{"formula": "Sc5Si3 on BeTe(001)", "xc": "r²SCAN with HSE06 band edges", "remark": "this method failed its lab check", "electron barrier [eV]": 1.24, "hole barrier [eV]": 1.17}
{"formula": "technetium(0001) [P6₃/mmc] contact to AgCu₂PS₄(010) [Pmn2₁]", "xc": "r²SCAN+rVV10 with HSE06 band edges", "remark": "this method failed a lab check: a barrier's change between two metals on one substrate", "electron barrier [eV]": 1.45, "hole barrier [eV]": 1.04}
{"formula": "Fm-3m Pd(111) on P212121 BaGeO3(001)", "xc": "r²SCAN+rVV10 with HSE06 band edges", "remark": "this method failed a lab check: a barrier's change between two metals on one substrate", "electron barrier [eV]": 2.30, "hole barrier [eV]": 3.21}
{"formula": "dinickel silicide (100) [Pnma] contact to SrZnF₄(112) [I4₁/a]", "xc": "r²SCAN+rVV10 with HSE06 band edges", "remark": "this method failed a lab check: a barrier's change between two metals on one substrate", "electron barrier [eV]": 2.05, "hole barrier [eV]": 5.61}
{"formula": "LuIr₂(111) [Fd3̄m] contact to germanium selenide (100) [Pnma]", "xc": "r²SCAN+rVV10 with HSE06 band edges", "remark": "this method failed a lab check: a barrier's change between two metals on one substrate", "electron barrier [eV]": 0.19, "hole barrier [eV]": 1.14}
{"formula": "amorphous Mg2Y2O5 on monolayer WSe2", "xc": "r²SCAN with hybrid band edges", "remark": "a learned potential made the glass; this method failed its lab check", "electron barrier [eV]": 2.53, "hole barrier [eV]": 1.376}
{"formula": "Sb(0001) on Ga2O3(01−12) (corundum structure)", "xc": "r²SCAN+rVV10 with HSE06 band edges", "electron barrier [eV]": 1.79}
{"formula": "ScCu contact to silicon(111)", "xc": "r²SCAN with HSE06 band edges", "remark": "this method failed its lab check", "electron barrier [eV]": 0.19, "hole barrier [eV]": 0.93}